{"formula": "Ti5Al4", "sg": "#193", "case": "constrained to the Zr5Al4 lattice", "xc": "DFT-r2SCAN", "density of states within about 0.4 eV of the Fermi level [states/eV per atom]": 0.934, "spin polarisation near the Fermi level [%]": -2.49, "largest spin moment on one atom [μB]": 0.962}
{"formula": "Sn2Cd3S2Se3", "sg": "#160", "xc": "PET-OMat-S (machine-learned potential)", "remark": "without LO-TO splitting", "highest zone-center phonon [cm-1]": 208}
{"formula": "C48H26N20", "sg": "P-1", "xc": "rVV10", "longest distance from N to its first shell of neighbours [Å]": 1.388}
{"formula": "PbTe", "sg": "#194", "case": "-2% strain applied along the [0001] axis", "xc": "TASK", "median energy of the optical transitions [eV]": 3.393}
{"formula": "TlI-type SnS", "case": "+3% biaxial strain in (001), no Poisson relaxation", "xc": "DFT-r2SCAN", "energy relative to the unstrained cell [meV/atom]": 8.273, "mean in-plane stress, positive in tension [GPa]": 1.695}
{"formula": "Zr3Pd2NiAl3", "sg": "P-62m", "case": "-0.5% uniaxial strain along [11-20]", "xc": "TASK", "density of states within about 0.2 eV of the Fermi level [states/eV per atom]": 0.336}
{"formula": "CBrAs", "sg": "#160", "xc": "HSE06+D3", "calculated smallest direct gap [eV]": 4.118, "hole mass (harmonic mean over directions) [m_e]": 1.332}
{"formula": "Pu2SOH2", "sg": "#115", "xc": "DFT-HSE06", "volume [Å³/atom]": 17}
{"formula": "Cr4Al11", "sg": "#2", "case": "under 12 GPa pressure", "xc": "DFT-r2SCAN", "remark": "doubtful: the cells may differ in a second way, such as a distortion that only some of them made, so their differences needn't come from the stated change", "density of states within about 0.4 eV of the Fermi level [states/eV per atom]": 0.386, "spin polarisation near the Fermi level [%]": -23.25, "largest spin moment on one atom [μB]": 0.983}
{"formula": "Fe3CoMn2", "sg": "#12", "case": "+1.6% biaxial strain in (001), no Poisson relaxation", "xc": "DFT-r2SCAN", "magnetic moment [μB/atom]": 2.7}
{"formula": "USb2", "sg": "#62", "xc": "MACE-MPA-0 (machine-learned potential)", "lowest optical phonon at the zone centre (negative if imaginary) [cm⁻¹]": 43.26}
{"formula": "Sr2CdGeN", "sg": "#11", "case": "biaxial ε∥ = -1%, (001) plane", "xc": "DFT-PBEsol", "density of states within about 0.2 eV of the Fermi level [states/eV per atom]": 0.432, "energy relative to the unstrained cell [meV/atom]": 1.502, "mean in-plane stress, positive in tension [GPa]": -1.016}